Simulation summary

Boron incorporated on the carbon sublattice (site 2 of 3) in monoclinic Hf4Zr3C3N4 in Cm, no. 8 (1-in-9 replacement) was studied in SOGGA11 (remark: doubtful: it includes the strain energy of another functional's geometry), where its substitution energy equals 1.45 eV.
Manganese incorporated on the vanadium sublattice in orthorhombic vanadium oxydifluoride (VOF2) in Pnn2, no. 34 (1-in-8 replacement) was studied in HSE06 (remark: doubtful: it includes the strain energy of another functional's geometry), where its substitution energy equals 5.04 eV.
Within r2SCAN, palladium incorporated on the gold sublattice (site 1 of 2) in tetragonal Sr4Au3Bi in I4/mmm, no. 139 (1-in-15 replacement) is found to have a substitution energy of 0.72 eV.
Within PBEsol, indium incorporated on the zinc sublattice (7-fold site) in hexagonal La2Zn6Ge3 in P-62m, no. 189 (1-in-18 replacement) is found to have a substitution energy of 0.54 eV.
Copper incorporated on the magnesium sublattice in wolframite-type magnesium tungstate (1-in-4 replacement) was studied in r2SCAN+D3(BJ)-ATM, where its substitution energy equals 5.41 eV.
Within r2SCAN+SOC, gallium incorporated on the zinc sublattice in cubic Nb3Zn in Pm-3n, no. 223 (1-in-8 replacement) is found to have a substitution energy of -0.89 eV.
Within PET-MAD-S 1.6 (machine-learned potential), tellurium incorporated on the selenium sublattice (site 4 of 4) in triclinic Mo2RuSe4 in P-1, no. 2 (1-in-16 replacement) is found to have a substitution energy of 0.58 eV.
Molybdenum incorporated on the ruthenium sublattice in tetragonal Ru2ZnO6 in P42/mnm, no. 136 (1-in-8 replacement) was studied in PBEsol, where its substitution energy equals -3.52 eV.
Ge substituting for Sn in Mg6GaSn in P4/mmm (1 in 8) was studied in PBEsol, where its substitution energy equals 0.26 eV.
Within MACE-MPA-0 (machine-learned potential), antimony incorporated on the tin sublattice in tetragonal SrLa2Sn2 in P4/mbm, no. 127 (1-in-12 replacement) is found to have a substitution energy of -0.74 eV.
Zn substituting for Al in Sc2InAlN4 in Cmmm (1 in 6) was studied in r2SCAN, where its substitution energy equals 3.61 eV.
Ga substituting for Al in La2PtAl in R3m (1 in 8) was studied in HSE06, where its substitution energy equals -0.23 eV.
Lead incorporated on the bismuth sublattice in monoclinic Sr4GaBi in C2/c, no. 15 (1-in-4 replacement) was studied in HSE06, where its substitution energy equals 0.76 eV.
Antimony incorporated on the selenium sublattice (site 3 of 4) in monoclinic Hf2ZrSnSe8 in P2/m, no. 10 (1-in-16 replacement) was studied in r2SCAN+D3(BJ)-ATM, where its substitution energy equals 1.85 eV.
Within r2SCAN+SOC, titanium incorporated on the niobium sublattice (site 2 of 2) in orthorhombic NbRh in Pmma, no. 51 (1-in-12 replacement) (remark: doubtful: it includes the strain energy of another functional's geometry) is found to have a substitution energy of -0.69 eV.
Phosphorus incorporated on the oxygen sublattice (site 5 of 5) in orthorhombic lead zirconate (1-in-24 replacement) was studied in mBEEF (remark: doubtful: it includes the strain energy of another functional's geometry), where its substitution energy equals 5.72 eV.